Simulation summary

Within r2SCAN+rVV10, with independent particles, orthorhombic Mo2IrB3 (space group Cmcm) (gap: HSE06, wavelength: 248, period: 100, width: 30, height: 150) is found to have a Re(ñ) of the film at 248 nm of 3.01 and an extinction coefficient k of the film at 248 nm of 2.35.

Within HSE06+D3, rhombohedral InGaSeS (space group R3m) is found to have a net magnetization of 0.00 μ_B/atom.

AlSiSe (space group R-3m) was studied in r2SCAN+D4, where its net magnetization equals 0.00 μ_B/atom.

Within r2SCAN meta-GGA, orthorhombic TiV2B4 (space group Immm) is found to have a net magnetization of 0.00 μ_B/atom.

orthorhombic CuInHfS3 (space group Cmcm) was studied in r2SCAN meta-GGA, where its cell volume per atom equals 20.9 Å3/atom.

Within r2SCAN, of the electrons alone, at long wavelengths, rhombohedral SrLa2Si2O8 (space group R-3m) is found to have a birefringence magnitude of 0.047 and an index of refraction of 1.943.

Within r2SCANh, rhombohedral Te3Se3 (space group R3) is found to have an enthalpy of formation of -0.01 eV per atom.

Within HSE06 hybrid DFT, BeScAlTiO6 (space group Pna21) (temperature: 300) is found to have a lattice thermal conductivity along the c axis at 300 K (BTE, HSE06) of 9.77 W/(m·K).

Fe3Co2NiSi2 (space group P42/mcm) was studied in r2SCAN+DMFT at 600 K with a fixed double counting, where its change in resistivity ρ on lowering the assumed scattering rate from Γ to Γ/10 equals 4 %, its DMFT power factor in the paramagnetic state at 600 K equals 4.0 μW/(cm K²) and its paramagnetic DMFT electronic thermal conductivity at 600 K equals 9.8 W/(m·K).

Within Meep, on r2SCAN, tetragonal Hf2SnO2 (space group I4/mmm) is found to have a polarization extinction ratio (PER) of the wire grid at 365 nm of 32.0 dB and a transmittance of the wire-grid polariser at a wavelength of 365 nm of 64 %.

Within r2SCAN meta-GGA, rhombohedral Rb8AuIn11 (space group R-3c) (temperature: 300) is found to have a highest principal lattice thermal conductivity (LTC) at 300 K from an r2SCAN phonon BTE calculation of 0.20 W/(m·K), an average LTC at 300 K excluding isotope scattering, from r2SCAN Boltzmann transport calculations of 0.19 W/(m·K), a fractional four-phonon contribution to the inverse lifetime of heat-carrying phonons at 300 K from Boltzmann transport theory at the r2SCAN level of 13.4 %, a mean free path above which phonons carry half of the heat at 300 K (Boltzmann transport, r²SCAN) of 14.9 nm, a κ_lat along the a axis at 300 K from the phonon Boltzmann equation in r2SCAN of 0.18 W/(m·K) and a r2SCAN lattice thermal conductivity κL in the b direction at 300 K from the phonon Boltzmann equation of 0.18 W/(m·K).

Within r2SCAN meta-GGA, NaY4BiTe4 (space group R-3m) is found to have a calculated bandgap energy of 0.00 eV.